Simulation summary

At the AM05 level, PdNi₄Cu₄In₃ in P3m1, trigonal (P = 3 GPa) shows an average DOS within approximately ±0.4 eV of the Fermi level of 0.535 states/eV per atom.

At the HSE level, NaFeAlH₆ in P312, trigonal (-1.5% isotropic strain within the (0001) plane) (remark: doubtful) shows a directionally averaged hole effective mass (harmonic mean) of 7.021 m₀.

According to RPA@r²SCAN, Al₂PSb in Fdd2, orthorhombic (ordered, space group I4̄) has a ΔE relative to the I4̄2d configuration of 0.024 meV per atom.

At the GGA-PBEsol level, Mn₄GaGe₃ in R3, rhombohedral shows an atomic volume of 13 A^3/atom.